Simulation summary

amorphous InGaZnO4, Zn atom (bonded to 4 O; 2.35 Å from the defect) at interstitial H (charge +1; as a hydroxyl; nearest metals Zn at 2.3 Å, Zn at 2.6 Å, Zn at 2.6 Å, Zn at 2.7 Å and Ga at 2.8 Å)
functional: r2SCAN meta-GGA
remark: not checked against measurements; a learned potential made the glass; without the cell's charged background, about 0.2 eV higher per unit of positive charge; with the core hole its sign may differ
initial-state Zn 1s binding-energy shift (relative to its element's mean in the defect-free film): -0.49 eV
initial-state Zn 1s binding-energy shift (relative to the same atom without the defect): -0.10 eV